Calculated properties

Formula & Symmetry & Theory & Remark & net magnetization [μB per atom] \\
\hline
Ti2TaOs3Si3 & Ima2 & GGA-PBE & - & 0.00 \\
tetragonal CrCaLi$_{2}$O$_{4}$ & I$\bar{4}$2m & r2SCAN+U & - & 0.00 \\
monoclinic MoVLa$_{2}$O$_{6}$ & P2$_{1}$/c & r2SCAN+U & - & 0.00 \\
KWSbO6 & F-43m & r²SCAN & - & 0.00 \\
tetragonal BiPbO$_{2}$Cl & I4mm & r2SCAN+rVV10 & - & 0.00 \\
rhombohedral Fe$_{2}$TlRbO$_{4}$ & R$\bar{3}$ & r2SCAN+U & - & 0.00 \\
hexagonal In$_{4}$Rh$_{2}$Tm$_{3}$ & P$\bar{6}$ & GGA-PBE & 4f moments left out & 0.00 \\
tetragonal Cr$_{2}$RbCl$_{5}$ & P4/mmm & GGA-PBE & - & 0.00 \\
monoclinic TlAuAs & P2$_{1}$/c & r2SCAN+rVV10 & - & 0.00 \\
orthorhombic potassium diiodoargentate & Pna2$_{1}$ & r2SCAN+rVV10 & - & 0.00 \\
rhombohedral Mn$_{3}$Na$_{2}$Cl$_{8}$ & R$\bar{3}$m & r2SCAN+U+rVV10 & the magnetic order is undecided & 0.00 \\
triclinic Mo$_{4}$K$_{2}$O$_{13}$ & P$\bar{1}$ & r²SCAN & - & 0.00 \\
monoclinic TaNaF$_{4}$ & P2$_{1}$/c & r2SCAN+rVV10 & - & 0.00 \\
cubic Cr$_{2}$TlTe$_{4}$ & Fd$\bar{3}$m & r²SCAN & - & 0.89 \\
rhombohedral scandium(III) chloride & R$\bar{3}$ & r2SCAN+rVV10 & - & 0.00 \\
monoclinic potassium hexabromotitanate & P2$_{1}$/c & r2SCAN+rVV10 & - & 0.00 \\